First-principles data

We ran PBEsol on B20 nickel monosilicide (-1.2% axial strain in the [111] direction) and found that its mean density of states in a window of roughly ±0.2 eV centred on E_F is 0.330 states/eV per atom, its energy relative to the unstrained structure is 1.062 meV/atom and its uniaxial tensile stress (negative in compression) is -2.378 GPa.
We ran PBEsol+SOC on Au5MgAs (space group P4/mmm, #123) (remark: doubtful) and found that its mean density of states in a window of roughly ±0.2 eV centred on E_F is 0.322 states/eV per atom.
We ran LDA on Ta2ZrC3 (space group Immm, #71) and found that its mean density of states in a window of roughly ±0.2 eV centred on E_F is 0.287 states/eV per atom.
When InSrBa2 (space group P4mm, #99) is calculated with PBEsol, the mean density of states in a window of roughly ±0.2 eV centred on E_F is 1.220 states/eV per atom, the average v_F is 2.617 10⁵ m/s, the Hill shear modulus is 9.43 GPa, the modulus of elasticity (Hill average) is 23.21 GPa, the elastic constant C11 is 28.64 GPa and the elastic constant C12 is 6.45 GPa.
We ran PBEsol on WCrMo8 (space group P-1, #2) and found that its mean density of states in a window of roughly ±0.2 eV centred on E_F is 0.650 states/eV per atom.
When CsCl-type cobalt monosilicide (space group Pm-3m, #221) is calculated with WC, the mean density of states in a window of roughly ±0.2 eV centred on E_F is 0.893 states/eV per atom, the average v_F is 2.557 10⁵ m/s, the spin polarization P close to the Fermi level is -56.86 % and the maximum site-projected spin moment is 0.521 μ_B.
When L12 Rh3Ta (uniaxially strained by -3.6% along [110], zero transverse strain) is calculated with r²SCAN+SOC, the mean density of states in a window of roughly ±0.2 eV centred on E_F is 0.466 states/eV per atom, the average v_F is 5.779 10⁵ m/s, the energy relative to the unstrained structure is 35.03 meV/atom and the uniaxial tensile stress (negative in compression) is -22.87 GPa.
When CuZrMg (space group P4/nmm, #129) (at the lattice parameters of MgZrAg) is calculated with PBEsol, the mean density of states in a window of roughly ±0.2 eV centred on E_F is 0.477 states/eV per atom, the Drude plasma energy ħω_p averaged over directions is 4.145 eV, the intraband plasma energy for polarisation parallel to the basal plane is 4.318 eV, the c-axis unscreened plasma energy is 3.774 eV, the ρ_0λ averaged over transport directions is 16.22 10⁻¹⁶ Ω m² and the ρλ perpendicular to the c-axis is 15.45 10⁻¹⁶ Ω m².
We ran rVV10 on VWSe2Te2 (space group P3m1, #156) and found that its mean density of states in a window of roughly ±0.2 eV centred on E_F is 0.212 states/eV per atom, its spin polarization P close to the Fermi level is -64.01 %, its Hill shear modulus is 24.23 GPa, its modulus of elasticity (Hill average) is 61.07 GPa, its elastic constant C11 is 126.7 GPa and its elastic constant C12 is 33.60 GPa.
When NbHfN2 (space group P-3m1, #164) (at the lattice parameters of HfZrN2) is calculated with LAK, the mean density of states in a window of roughly ±0.2 eV centred on E_F is 0.139 states/eV per atom.
We ran HSE06 on Al4ZrSc (space group F-43m, #216) and found that its mean density of states in a window of roughly ±0.2 eV centred on E_F is 0.289 states/eV per atom.
We ran HSE06 on Sc3As2S (space group Immm, #71) (remark: doubtful: the average over energy may be far from the value at the Fermi level itself, and can even change the other way) and found that its mean density of states in a window of roughly ±0.2 eV centred on E_F is 0.229 states/eV per atom.
When NiMo (space group P4/mmm, #123) is calculated with HSE06, the mean density of states in a window of roughly ±0.2 eV centred on E_F is 0.692 states/eV per atom, the average v_F is 5.357 10⁵ m/s, the Hill shear modulus is 108.8 GPa, the modulus of elasticity (Hill average) is 286.9 GPa, the elastic constant C11 is 502.2 GPa and the elastic constant C12 is 103.5 GPa.
We ran HSE06 on Ir2MoHf3 (space group Cmmm, #65) and found that its mean density of states in a window of roughly ±0.2 eV centred on E_F is 0.315 states/eV per atom, its Hill shear modulus is 100.9 GPa, its modulus of elasticity (Hill average) is 260.8 GPa, its polycrystalline Poisson's ratio ν (Hill average) is 0.293, its longitudinal sound velocity v_l (polycrystalline) is 4.622 km/s and its polycrystalline transverse sound velocity is 2.502 km/s.
When PtMo3Hf2 (space group R-3m, #166) is calculated with MS-B86bl, the mean density of states in a window of roughly ±0.2 eV centred on E_F is 0.891 states/eV per atom.
We ran LAK on Sc2O (space group P-3m1, #164) and found that its mean density of states in a window of roughly ±0.2 eV centred on E_F is 0.940 states/eV per atom and its average v_F is 2.778 10⁵ m/s.
We ran BEEF-vdW on BaRhAg2 (space group R-3m) and found that its mean density of states in a window of roughly ±0.2 eV centred on E_F is 0.525 states/eV per atom and its average v_F is 4.803 10⁵ m/s.
We ran PBEsol on copper germanium telluride (Cu2GeTe3) (space group Imm2, #44) (+2% biaxial strain in (010), no Poisson relaxation) and found that its mean density of states in a window of roughly ±0.2 eV centred on E_F is 0.209 states/eV per atom, its energy relative to the unstrained structure is 8.534 meV/atom and its average of the two in-plane principal stresses (tension taken as positive) is 2.464 GPa.
We ran optB88-vdW on AlHfSi (space group Fdd2, #43) and found that its mean density of states in a window of roughly ±0.2 eV centred on E_F is 0.705 states/eV per atom.
When InNi3 (space group P63/mmc, #194) (uniaxially strained by -2.4% along [1-100], zero transverse strain) is calculated with r²SCAN+rVV10, the mean density of states in a window of roughly ±0.2 eV centred on E_F is 0.841 states/eV per atom, the spin polarization P close to the Fermi level is -62.67 %, the maximum site-projected spin moment is 0.335 μ_B, the energy relative to the unstrained structure is 6.249 meV/atom and the uniaxial tensile stress (negative in compression) is -6.902 GPa.
We ran SOGGA on LiZn9 (space group P4/mmm, #123) and found that its mean density of states in a window of roughly ±0.2 eV centred on E_F is 0.297 states/eV per atom.
When WHf4 (space group I4/m, #87) is calculated with LDA (VWN), the mean density of states in a window of roughly ±0.2 eV centred on E_F is 1.238 states/eV per atom.
We ran PBEsol+SOC on Cu3Au-type SnPt3 (biaxial ε_∥ = -1%, (001) plane) and found that its mean density of states in a window of roughly ±0.2 eV centred on E_F is 0.326 states/eV per atom and its average v_F is 2.534 10⁵ m/s.
When delta-SnAu (+1% axial strain in the [1-100] direction) is calculated with r2SCAN, the mean density of states in a window of roughly ±0.2 eV centred on E_F is 0.318 states/eV per atom, the average v_F is 11.96 10⁵ m/s, the energy relative to the unstrained structure is 0.428 meV/atom and the uniaxial tensile stress (negative in compression) is 0.569 GPa.
We ran HSE12s on Pt3Au (space group Pmmm, #47) (at the lattice parameters of RhPt3) and found that its mean density of states in a window of roughly ±0.2 eV centred on E_F is 0.882 states/eV per atom and its average v_F is 4.430 10⁵ m/s.
We ran PBEsol+SOC on Ir3CoNb2 (space group R-3m, #166) and found that its mean density of states in a window of roughly ±0.2 eV centred on E_F is 1.249 states/eV per atom, its maximum site-projected spin moment is 0.407 μ_B and its magnitude of the largest atomic orbital magnetic moment is 0.085 μ_B.
We ran PBEsol on AuNb4 (space group Fmmm, #69) and found that its mean density of states in a window of roughly ±0.2 eV centred on E_F is 0.873 states/eV per atom, its Hill shear modulus is 48.42 GPa, its modulus of elasticity (Hill average) is 133.8 GPa, its polycrystalline Poisson's ratio ν (Hill average) is 0.382, its longitudinal sound velocity v_l (polycrystalline) is 4.813 km/s and its polycrystalline transverse sound velocity is 2.107 km/s.
When AlNiAgHf (space group P63mc, #186) is calculated with WC, the mean density of states in a window of roughly ±0.2 eV centred on E_F is 0.591 states/eV per atom.
We ran HSE06 on SnNiCa (space group P4/nmm, #129) (at the lattice parameters of CaNiGe) and found that its mean density of states in a window of roughly ±0.2 eV centred on E_F is 0.485 states/eV per atom.
We ran BLYP on Pt5Ag (space group C2/m, #12) and found that its mean density of states in a window of roughly ±0.2 eV centred on E_F is 1.429 states/eV per atom.
We ran r²SCAN-L on Zn2RhSc (space group I4/mmm, #139) (at the lattice parameters of ScRhCu2) and found that its mean density of states in a window of roughly ±0.2 eV centred on E_F is 0.269 states/eV per atom and its average v_F is 7.612 10⁵ m/s.
When L12 Pt3Mn (biaxial ε_∥ = +1%, (111) plane) is calculated with LDA (VWN), the mean density of states in a window of roughly ±0.2 eV centred on E_F is 0.880 states/eV per atom, the average v_F is 3.800 10⁵ m/s, the spin polarization P close to the Fermi level is 28.87 % and the maximum site-projected spin moment is 3.722 μ_B. Experiment gives unstrained Pt3Mn (Cu3Au type, Pm-3m) an ordered moment of 3.64 μB (for Mn).